Computed values

According to transition-state theory on optB88-vdW//r2SCAN+rVV10, the reaction RuO4 → RuO4* (with its Ru=O added across a bond of the surface's Si, which opens) on amorphous SiO$_{2}$ with Si-bound CH$_{3}$ groups at an areal density of 4.1 nm⁻² (1.45 nm² periodic slab, gas held at 10 Pa) (remark: r2SCAN+rVV10 missed its lab check on sticking probabilities; a lower, reacted state exists; may include the release of crowding strain; one patch of a glass that a learned potential made; the product can fall back, so it assumes a further step that takes 1 s; the slab may have a lower form; with estimated vibrations) has a base-10 logarithm of the per-site net rate in s⁻¹ at 150 °C, assuming no competing reactions of -18.0, a base-10 logarithm of the per-site net rate in s⁻¹ at 250 °C, assuming no competing reactions of -17.0, a base-10 logarithm of the per-site net rate in s⁻¹ at 350 °C, assuming no competing reactions of -16.2 and a base-10 logarithm of the per-site net rate in s⁻¹ at 450 °C, assuming no competing reactions of -15.7.
At the ωB97M-V//ωB97X-D3(BJ) level, the product complex of the gas-phase protolysis Rh(cod)Cp + HI → Rh(cod)I + CpH (singlet; cod: 1,5-cyclooctadiene) (remark: not checked against measurements) shows an enthalpy at 298 K with respect to the infinitely separated reactants of -35.0 kJ/mol.
At the B2GP-PLYP-D3(BJ)//ωB97X-D3(BJ) level, gaseous ReOF3 (name: trifluorooxorhenium) (remark: the singlet is spin-contaminated, so the true gap may differ much) shows an E(singlet) − E(triplet) of 0.20 eV.
According to r2SCAN, B19 WIr (remark: not checked against measurements) has a W s contribution to the projected density of states at the Fermi level of 3 %, a W p-state weight in the summed PDOS at E$_{F}$ of 4 %, a percentage W d character of the projected density of states at the Fermi level of 54 %, an Ir s contribution to the projected density of states at the Fermi level of 2 %, an Ir p-state weight in the summed PDOS at E$_{F}$ of 5 % and a percentage Ir d character of the projected density of states at the Fermi level of 33 %.
According to PBE0-D3(BJ)//ωB97X-D3(BJ), the gas-phase reaction e + GeH(SiH$_{3}$) → Ge(SiH$_{3}$) + H⁺ + 2e (remark: not checked against measurements) has a 0 K thermochemical threshold energy of 16.42 eV.
According to r2SCAN-D4//ωB97X-D3(BJ), the gas-phase reaction e + OsO$_{2}$F$_{2}$ → OsO$_{2}$F + F⁺ + 2e (remark: not checked against measurements) has a 0 K thermochemical threshold energy of 21.09 eV.
According to PBEsol on rescaled r2SCAN geometries, an added oxygen atom in amorphous Ti$_{42}$Si$_{8}$N$_{50}$ (in one cell, at the most stable site, with nearby atoms Si 1.61, Ti 1.87, N 2.56 Å away, without zero-point energy) (remark: not checked against measurements; a learned potential made the glass) has a dissolution energy per atom from gaseous triplet O$_{2}$ at the most stable site of -4.55 eV.
According to LDA, ZrO$_{2}$ (polar orthorhombic Pca2₁) doped with Sr on 3.12% of the cation sublattice and charge-balanced by vacancies on 1.56% of O sites (fully relaxed Zr$_{31}$SrO$_{63}$ supercell, one special quasi-random structure) (remark: not checked against measurements) has a tr(ε$_{∞}$)/3 of 5.43.
When Al3Ta (phase not stated) is measured, the work function is 3 eV (1500 K, approximate). At the r2SCAN+rVV10//rev-vdW-DF2 level, a (213) slab of Al$_{3}$Ta [I4/mmm] (outer planes as cut: Al/Al/Ta/Al at depths of 0.0/0.4/0.7/1.1 Å, axes: 3.8 × 3.8 × 8.6 Å) (remark: not checked against measurements) shows a work function φ of 4.3 eV.
According to r2SCAN, a Ge DB backed by three Ge atoms near the Ge(001)/SiO$_{2}$ interface (0.7 Å into the Ge from interface 1, total charge 0, reaction: Ge• + HF → Ge-F + H) (remark: one path at one site in one model; the released atom ends up bonded, not free; an end point may not be fully relaxed; not checked against measurements) has an energy of the initial state with respect to the neutral dangling bond plus free HF of -0.26 eV, a transition-state energy, E$_{TS}$, with the bare neutral dangling bond and HF in the gas phase as the energy zero of 1.50 eV, a ΔE$_{FS}$ vs. DB⁰ + HF(g) of 0.31 eV and a reaction energy referenced to isolated reactants, with the products fully separated of 1.31 eV.
According to HSE06 on r2SCAN+rVV10 geometries, polar orthorhombic (Pca21) ZrO2 with Ce on 12.5% of the cation sites, with the dopants clustered on neighbouring sites (stress-free, Zr28Ce4O64 cell, uniform polarization reversal through the tetragonal structure) (remark: not checked against measurements) has a ferroelectric switching barrier of 22.3 meV per formula unit.
At the PBEsol level, wurtzite AlN co-doped with Zn (8.33% of cation sites) and Ge (8.33% of cation sites) (fully relaxed Al$_{40}$Zn$_{4}$Ge$_{4}$N$_{48}$ supercell, one special quasi-random structure) shows a √(C$_{33}$^D/ρ) of 9.96 km s⁻¹.
According to transition-state theory on rev-vdW-DF2//r2SCAN+rVV10, the reaction N-H* + MoO2Cl2 → N-MoO2Cl* + HCl at a full inhibitor layer of dichlorodimethylsilane (bound by SiMe2Cl2 + H* → SiC2H6Cl* + HCl; 2.6 per nm²) on non-crystalline Si$_{3}$N$_{4}$ with 4.3 surface NH$_{2}$ and 4.3 surface NH per square nanometer (1.16 nm² periodic slab, gas held at 10 Pa) (remark: not checked against measurements; its edge-sharing tetrahedra may be unusually reactive; one patch of a glass that a learned potential made; the slab has a lower form; with estimated vibrations) has a base-10 logarithm of the per-site net rate in s⁻¹ at 250 °C, assuming no competing reactions of -8.0, a base-10 logarithm of the per-site net rate in s⁻¹ at 400 °C, assuming no competing reactions of -6.6 and a base-10 logarithm of the per-site net rate in s⁻¹ at 550 °C, assuming no competing reactions of -5.7.
At the rev-vdW-DF2 level, an ordered monolayer of the carboxylic acid C9H18O2 (R-COOH → RCOO* + H*, R = octyl, H* on a surface anion) on bare Cu2O(111) (4.84 molecules per nm², 3 per cell) (remark: this kind of calculation missed its lab check; such changes were mostly too negative; a non-stoichiometric surface may be more stable; not every molecule is bonded to the surface; protons moved, so the layer isn't quite the equation's product; includes a rearrangement of the surface) shows a ΔΦ (vacuum level shift, no band bending) of -1.54 eV.
According to vdW-DF2, HCl/RuAl(110), clean surface (coverage 1.00 per nm², reacted: split into Cl (on Al and Ru) and H (on Ru), 1 Cl-H bond opened) (remark: the same calculation in r2SCAN+rVV10 missed its lab check; other products may be lower) has an E$_{ads}$ for reactive adsorption from the gas phase (negative if exothermic) of -1.59 eV.
According to HSE06 on r2SCAN geometries, an O atom (bonded to 1 In, 1 Ga and 1 Zn; 3.84 Å from the defect) at interstitial H (charge -1; as a hydroxyl; nearest metals Ga at 2.4 Å, Zn at 2.5 Å, Zn at 2.6 Å, In at 2.7 Å and In at 2.8 Å) in amorphous InGaZnO4 (cooled at 3 K/ps) (remark: such values missed their lab check; a learned potential made the glass; metals trap two of the electrons, and in HSE06 such forms are almost never as stable as charge +1; includes a lasting rearrangement of the glass) has a ¹⁷O quadrupolar coupling constant C_Q of 5.96 MHz.